Simulation summary

Within DD-RSH-CAM, Ni on Al's site in YAl3N4 (Cm) (an ordered alloy, on the 2a site with 4 N neighbours at a mean 1.96 Å) (remark: a further charge may be stable; this method missed its lab check) is found to have a lowest stable charge of -1 e.

the elementary step SiC_ads → C_ads + Si_ads at the Al-terminated RuAl(100) surface was studied in r²SCAN+rVV10//rev-vdW-DF2 (remark: not checked against measurements), where its reaction energy (each species adsorbed separately) equals 0.53 eV.

A vacant silicon site adjacent to a substitutional oxygen impurity at the carbon site in zinc-blende carborundum (3C polytype, charge +1, spin 3/2, about C3v symmetry, nucleus: C with 3 Si at 1.84 to 1.85 Å, with the most spin, mean of 3 alike) was studied in HSE06 (remark: a state with opposed spins is lower; not HSE06's ground state), where its isotropic ¹³C hyperfine coupling a equals 34.8 MHz, its axial ¹³C hyperfine coupling b (A∥ = a + 2b) equals 21.5 MHz, its net spin on the atom (in its Voronoi cell) equals 0.771 electrons, its net s spin on the atom (in its PAW sphere) equals 0.027 electrons and its net p spin on the atom (in its PAW sphere) equals 0.365 electrons.

splitting of chemisorbed SiCl2N(CH3)2 into adsorbed SiClN(CH3)2 and a chlorine adatom on Si-terminated C54-type TiSi2(111) was studied in r²SCAN+rVV10//rev-vdW-DF2 (remark: the same calculation in rev-vdW-DF2 missed its lab check), where its activation barrier from the adsorbed reactant equals 0.76 eV.

Within optB88-vdW//rev-vdW-DF2, CO2 on O-precovered Ir(111) (9.7 O/nm²) (1.03 nm² cell) (remark: the same calculation in rev-vdW-DF2 missed its lab check on clean surfaces; the search may have missed a lower arrangement of the layer) is found to have an adsorption energy (negative if bound) of -0.29 eV and a change in adsorption energy from the clean surface (positive if weaker) of -0.07 eV.

A Ga atom (neighbours O at 1.81, 1.85, 1.85 and 1.87 Å; nearest metal Ga at 2.90 Å; 4.75 Å from the defect) at an O vacancy holding one H (charge 0; as H on metal; the missing O was bonded to 3 Ga; nearest metals Ga at 1.7 Å, Ga at 1.8 Å, Ga at 2.1 Å, Ga at 3.4 Å and Ga at 3.4 Å) in amorphous Ga2O3 was studied in LAK on r²SCAN geometries (remark: a learned potential made the glass; this form is never the stable one in HSE06), where its net s spin on the atom (in its PAW sphere) equals 0.002 electrons, its net p spin on the atom (in its PAW sphere) equals 0.003 electrons and its net d spin on the atom (in its PAW sphere) equals 0.001 electrons.

Within ωB97M-V//PBE0-D3(BJ), gaseous Mn(tfac)2 (tfac: trifluoroacetylacetonato) is found to have a ground-state spin multiplicity of 6.

Within ωB97M-V/SMD//B3LYP-D4, the intermediate in the aqueous cleavage of the Si-H bond of Si(OSiH3)3-H (a cluster model of silicon's native oxide) by water (helped by F⁻) (3 further explicit waters, etchant at 1 mol/L, associative path; at this point: adduct) is found to have a Si-H Wiberg bond order (bond to the leaving group) of 0.80, an intrinsic atomic orbital charge on the central Si of 1.61 e and an intrinsic atomic orbital charge on the leaving H of -0.25 e.

A substitutional lead impurity at the silicon site in low quartz (silicon(IV) oxide) (charge +1, spin 1/2, about C1 symmetry, nucleus: Si with 4 O at 1.60 to 1.64 Å, 3.79 Å from the atom with the most spin) was studied in r²SCAN on HSE06 geometries (remark: HSE06, which gave the structure, may spread the hole too far), where its net spin on the atom (in its Voronoi cell) equals -0.002 electrons.

An H atom (of a hydroxyl; nearest O at 0.983 and 1.97 Å; its O has Ga at 2.00 Å (which has 5 O), In at 2.22 Å (6 O), In at 2.26 Å (5 O)) at interstitial H (charge -1; as a hydroxyl; nearest metals Ga at 2.3 Å, In at 2.4 Å, Zn at 2.7 Å, In at 2.7 Å and Zn at 2.8 Å) in amorphous indium gallium zinc oxide with an atomic ratio of In:Ga:Zn = 2:1:2 was studied in r2SCAN (remark: such values missed their lab check, which had only other elements; a learned potential made the glass; it may ionize in a larger cell; metals trap two of the electrons, and in HSE06 such forms are almost never as stable as charge +1), where its quadrupole coupling C_Q of ²H equals 0.243 MHz and its field-gradient asymmetry η equals 0.01.

Within ωB97M-V without VV10//ωB97X-D3(BJ), gaseous NO2 (name: nitrogen dioxide) (remark: not checked against measurements) is found to have a mean static electronic polarizability of 2.78 Å³.

the entrance-channel complex for gas-phase MoOCl4 + Si(OOH)(OSiH3)3 → MoO(OOSi(OSiH3)3)Cl3 + HCl (singlet; second reactant: a molecular model of a hydroperoxide; surface modeled: silica) was studied in ωB97X-D3(BJ), where its H-Cl distance (bond that the reaction forms) equals 2.71 Å and its H-Cl Mayer bond order (bond that the reaction forms) equals 0.00.

Within HSE06-D3(BJ)//r²SCAN+rVV10, the etch step F2(g) → 2 F (together on its neighbour Si), with the surface's Ge-Si and Si-H parted (the first reaction of F2 near the Ge-Si dimer bond of (*Si)2(*SiH)GeH) on Si0.5Ge0.5(100)-(2×1), with one H on each dimer atom (at a site where one Ge atom starts bonded to H at 1.54, Si at 2.40, Si at 2.41, Si at 2.44 Å, 1.22 nm² cell) (remark: not checked against measurements; one random arrangement of the alloy; other bonds change too) is found to have a reaction energy (from the separated reactants to the product) of -7.31 eV.

The reaction Hf* + 4 F* + SiCl4(g) → Hf vacancy + HfF3Cl(g) + SiFCl3(g) at a top Hf atom (originally bonded to 6 F) on glassy HfF4 (1.39 nm² cell) was studied in rev-vdW-DF2//r²SCAN+rVV10 (remark: r2SCAN+rVV10 missed its lab check on which materials etch; one site of one small amorphous model), where its overall reaction energy per atom removed equals 1.95 eV.

The recoil ejection of N from the surface of (100) face of HfN with no adsorbed species (kick along the outward normal to the N atom, which has 5 N-Hf bonds to the surface and is outermost, 0.82 nm² cell at 0 K) was studied in RPBE on r²SCAN geometries (remark: not checked against measurements), where its frozen-atom removal energy (to take neutral N far away with every atom frozen) equals 8.09 eV.

Within RPBE, a substitutional ruthenium impurity at the aluminum site in Al3Sc (scandium trialuminide) (Pm-3m) (remark: not checked against measurements) is found to have a formation energy relative to that of Ru's most stable site (extreme Al-rich limit, where a native defect costs no energy) of 0.37 eV, a formation energy relative to that of Ru's most stable site (extreme Sc-rich limit, where a native defect costs no energy) of 0.00 eV and a formation energy relative to that of Ru's most stable site (chemical potentials midway between their two extremes) of 0.00 eV.